DFT results

Formula; Symmetry; Case; Functional; Result; lab value
Pb2Cd2HgSe5; Cm; -; HSE06; atomic volume 32.7 Å³/atom; -
Pt8Zr; I4/mmm; -; MACE-MPA-0 (machine-learned potential); enthalpy of formation -0.49 eV atom⁻¹; -
CoIrTi2; R-3m; -; MACE-MPA-0 (machine-learned potential); bulk modulus B 186 GPa; -
Mg2GeO4; I-42d; +1.5% biaxial strain in the (001) plane; HSE06; "theoretical lowest direct band-gap energy E_dir 5.111 eV; total energy per atom referenced to zero strain 2.177 meV atom⁻¹; mean in-plane normal stress in the tension-positive convention 2.067 GPa"; Mg2GeO4 (spinel, Fd-3m): optical gap 5.1 eV (film, spectroscopic ellipsometry)